When the lithium–gallium complex (LiZn–GaZn) in InGaZnO4 in P2/m (ordered cations, ground-state configuration in each charge state) is calculated with HSE (remark: not checked against measurements), the ΔE^f (q = 0, hydrostatic, ΔV/V_0 = -1.5%) is -81 meV, the ΔE^f (q = 0, hydrostatic, ΔV/V_0 = +1.5%) is 71 meV, the change in defect formation energy at -2% biaxial strain in the (001) plane for charge state 0 is -74 meV, the change in defect formation energy at +2% biaxial strain in the (001) plane for charge state 0 is 45 meV, the formation energy relative to the unstrained crystal at -1% strain under [100] uniaxial stress, defect charge 0 is -13 meV and the formation energy relative to the unstrained crystal at +1% strain under [100] uniaxial stress, defect charge 0 is 12 meV. When the silicon–nitrogen complex (SiHf–NO) in HfZrO4 in Pc (alloy with ordered site occupancies, energetically preferred defect structure taken separately for each charge) is calculated with HSE (remark: the supercell may bias an open shell's anisotropy; a charge isn't stable at this strain; not checked against measurements), the formation enthalpy change ΔH_f of the defect (q = +2, E_F = E_VBM) at -1.5% hydrostatic volumetric strain is 47 meV and the formation energy change ΔE_form at the VBM for defect charge +2 (uniaxial stress ∥ [100], -1% strain) is 102 meV. We ran HSE on the oxygen–oxygen complex (O_i–O_i) in C-type Y2O3 (most favourable atomic arrangement for each defect charge) (remark: the supercell may bias an open shell's anisotropy; not checked against measurements) and found that its formation enthalpy change ΔH_f of the defect (q = +1, E_F = E_VBM) at -1.5% hydrostatic volumetric strain is 246 meV, its formation enthalpy change ΔH_f of the defect (q = +1, E_F = E_VBM) at +1.5% hydrostatic volumetric strain is -241 meV, its change in defect formation energy at -2% biaxial strain in the (001) plane, most favorable orientation, charge state +1, Fermi level at the VBM is 286 meV, its change in defect formation energy at +2% biaxial strain in the (001) plane, most favorable orientation, charge state +1, Fermi level at the VBM is -364 meV, its formation energy at -1% strain under [110] uniaxial stress relative to the unstrained crystal, charge state +1, energetically most favourable orientation, Fermi level at the valence band maximum is 15 meV and its formation energy at +1% strain under [110] uniaxial stress relative to the unstrained crystal, charge state +1, energetically most favourable orientation, Fermi level at the valence band maximum is -137 meV. When sulfur incorporated on the aluminum sublattice (SAl) in B2 RuAl in Pm-3m is calculated with GGA-PBEsol (remark: not checked against measurements), the ΔE^f (hydrostatic, ΔV/V_0 = -1.5%) is -56 meV, the ΔE^f (hydrostatic, ΔV/V_0 = +1.5%) is 53 meV, the ΔE_f at -2% biaxial strain in the (001) plane is -56 meV, the ΔE_f at +2% biaxial strain in the (001) plane is 101 meV, the formation energy relative to the unstrained crystal at -1% strain under [100] uniaxial stress is -10 meV and the formation energy relative to the unstrained crystal at +1% strain under [100] uniaxial stress is 16 meV. When osmium incorporated on the gallium sublattice (OsGa) in beta-Ga2O3 (most favourable atomic arrangement for each defect charge) is calculated with HSE (remark: the supercell may bias an open shell's anisotropy; not checked against measurements), the ΔE^f (q = 0, hydrostatic, ΔV/V_0 = -1.5%) is 75 meV, the ΔE^f (q = 0, hydrostatic, ΔV/V_0 = +1.5%) is -72 meV, the change in defect formation energy at -2% biaxial strain in the (001) plane for charge state 0 is 168 meV, the change in defect formation energy at +2% biaxial strain in the (001) plane for charge state 0 is -182 meV, the formation energy relative to the unstrained crystal at -1% strain under [100] uniaxial stress, defect charge 0 is 10 meV and the formation energy relative to the unstrained crystal at +1% strain under [100] uniaxial stress, defect charge 0 is -10 meV. When a vacancy of O next to a vacancy of O in α-quartz SiO2 in P3221 (in its lowest form at each charge) is calculated with HSE (remark: not checked against measurements), the ΔE^f (q = 0, hydrostatic, ΔV/V_0 = -1.5%) is -82 meV, the ΔE^f (q = 0, hydrostatic, ΔV/V_0 = +1.5%) is 91 meV, the change in defect formation energy at -2% biaxial strain in the (001) plane for charge state 0 is -177 meV, the change in defect formation energy at +2% biaxial strain in the (001) plane for charge state 0 is 240 meV, the formation energy at -1% strain under [100] uniaxial stress relative to the unstrained crystal, charge state 0, energetically most favourable orientation is -68 meV and the formation energy at +1% strain under [100] uniaxial stress relative to the unstrained crystal, charge state 0, energetically most favourable orientation is 9 meV. We ran HSE on gallium incorporated on the silicon sublattice (GaSi) in 4H-SiC in P6_3mc (most favourable atomic arrangement for each defect charge) (remark: not checked against measurements) and found that its formation enthalpy change ΔH_f of the defect (q = -1, E_F = E_VBM) at -1.5% hydrostatic volumetric strain is 100 meV, its formation enthalpy change ΔH_f of the defect (q = -1, E_F = E_VBM) at +1.5% hydrostatic volumetric strain is -99 meV, its strain-induced shift in formation energy under -2% in-plane biaxial strain on (001), q = -1, E_F = E_VBM is 162 meV, its strain-induced shift in formation energy under +2% in-plane biaxial strain on (001), q = -1, E_F = E_VBM is -331 meV, its formation energy at -1% strain under [100] uniaxial stress relative to the unstrained crystal, charge state -1, energetically most favourable orientation, Fermi level at the valence band maximum is -21 meV and its formation energy at +1% strain under [100] uniaxial stress relative to the unstrained crystal, charge state -1, energetically most favourable orientation, Fermi level at the valence band maximum is -85 meV. We ran HSE on the hydrogen–fluorine complex (H_i–F_O) in hafnon (HfSiO4) (most favourable atomic arrangement for each defect charge) (remark: not checked against measurements) and found that its ΔE^f (q = 0, hydrostatic, ΔV/V_0 = -1.5%) is 46 meV, its ΔE^f (q = 0, hydrostatic, ΔV/V_0 = +1.5%) is -61 meV, its change in defect formation energy at -2% biaxial strain in the (001) plane for charge state 0 is -9 meV, its change in defect formation energy at +2% biaxial strain in the (001) plane for charge state 0 is -25 meV, its formation energy at -1% strain under [100] uniaxial stress relative to the unstrained crystal, charge state 0, energetically most favourable orientation is -9 meV and its formation energy at +1% strain under [100] uniaxial stress relative to the unstrained crystal, charge state 0, energetically most favourable orientation is -14 meV.